- substitutional Cu on the Al site at the Σ3 (111)[11̄0] symmetric tilt grain boundary of CsCl-type RhAl, one solute per 0.61 nm² of GB, occupying the most loosely packed Al site: DFT (r2SCAN) (remark: not checked against measurements) energy change on moving the solute from a substitutional site in bulk RhAl to the segregation site -0.24 eV
- S substituting for Al at the coincidence interface of RhAl(110) with O-terminated α-quartz SiO2(0001), one solute atom per 1.25 nm², matched at 10:6 surface cells, rotated by 0°, SiO2 strained by 0.9% and -1.1%: RPBE (remark: not checked against measurements; an idealized interface, with no sites tried inside the SiO2; the partner has distorted; a lower structure may exist; the solute relaxes over 1 Å off that site) ΔE_seg for the lowest-energy segregation site, bulk RhAl substitutional reference (negative = attractive) -1.80 eV